Calculated properties

1. BaNb4O6 [No. 65], point defect Cl_O (4-fold site), 1 of 18 replaced: r²SCAN unit cell dimension a 6.074 Å, unit cell dimension b 6.061 Å, c-axis lattice parameter 8.099 Å, average distance from the dopant site to its 4 nearest neighbors 2.340 Å, change in cell volume per atom 3.248 %
2. LaAg8Zn4 [No. 12]: r²SCAN unit cell dimension a 10.76 Å, unit cell dimension b 9.408 Å, c-axis lattice parameter 5.211 Å
3. H-phase Ti2AlC, point defect Se_C, 1 of 8 replaced: r²SCAN unit cell dimension a 3.102 Å, c-axis lattice parameter 13.76 Å, average distance from the dopant site to its 6 nearest neighbors 2.336 Å, change in cell volume per atom 3.428 %
4. Ga7AsSb6 [Imm2], Sn substituting for Sb (site 3 of 3), 1 in 12: r²SCAN unit cell dimension a 4.290 Å, unit cell dimension b 30.11 Å, c-axis lattice parameter 6.045 Å, average distance from the dopant site to its 4 nearest neighbors 2.604 Å, change in cell volume per atom -0.033 %
5. CuAl2-type Ta2Ni [No. 140], point defect Ge_Ni, x_Ge = 12.5%: r²SCAN unit cell dimension a 6.206 Å, c-axis lattice parameter 4.865 Å, average distance from the dopant site to its 10 nearest neighbors 2.639 Å, change in cell volume per atom 1.040 %
6. InGa2AlSb4 [I-4]: r²SCAN unit cell dimension a 6.255 Å, c-axis lattice parameter 12.47 Å
7. Hf2Ru6C [No. 225]: r²SCAN unit cell dimension a 7.966 Å
8. CuFeBr2I2 [No. 1], point defect Te_I (site 1 of 2), 1 of 8 replaced: HSE06 unit cell dimension a 6.251 Å, unit cell dimension b 6.257 Å, c-axis lattice parameter 6.953 Å, average distance from the dopant site to its 2 nearest neighbors 2.524 Å, change in cell volume per atom -2.059 %
9. CrGaF4 [No. 15], point defect Pb_Ga, 1 of 6 replaced: r²SCAN unit cell dimension a 12.53 Å, unit cell dimension b 4.916 Å, c-axis lattice parameter 5.471 Å, average distance from the dopant site to its 4 nearest neighbors 2.440 Å, change in cell volume per atom 0.692 %
10. sanmartinite (zinc tungsten oxide), point defect Mo_W, 1 of 4 replaced: r²SCAN unit cell dimension a 4.675 Å, unit cell dimension b 5.728 Å, c-axis lattice parameter 4.903 Å, average distance from the dopant site to its 6 nearest neighbors 1.948 Å, change in cell volume per atom -0.138 %
11. Rb2TaF2Br4 [C2/m]: r²SCAN unit cell dimension a 9.553 Å, unit cell dimension b 10.59 Å, c-axis lattice parameter 7.019 Å
12. Zn3Al2S5Se [No. 146]: r²SCAN unit cell dimension a 6.631 Å, c-axis lattice parameter 18.37 Å